Calculated properties

[PET-OMat-S (machine-learned potential)] orthorhombic MoPt2 in No. 71, (100) in-plane biaxial strain of +0.8%: energy relative to the unstrained cell = 2.908 meV/atom, mean in-plane stress, positive in tension = 3.774 GPa
[N12] monoclinic Sr2MnZnO2Se2 in No. 8: energy of formation = -1.62 eV/atom
[DFT-HSE06] Ba2Ga2O5 in C2/m: calculated smallest direct gap = 4.525 eV
[DFT-PBEsol] AlIn2Ga2As5 in Cm: volume = 24.8 Å³/atom